Computed values

Crystal & Case & Functional & Remark & Lattice constant along the metal-oxygen chain axis [Å] & Lattice constant along the halogen-bridged axis [Å] & Thickness between its outer atomic planes [Å] & Metal dimerization (long minus short metal-metal distance across the halogen bridges) [Å] & In-plane 2D polarization [pC/m] & Effective charge of a metal atom over its polar displacement [e] \\
\hline
monolayer NbOBr$_2$ in the NbOI$_2$ structure & at +2% strain along the metal-oxygen chain axis with the other axis held, relaxed from a polar start & DFT (LDA) & not checked against measurements & 3.890 & 6.903 & 4.14 & 0.945 & 148 & 9.9 \\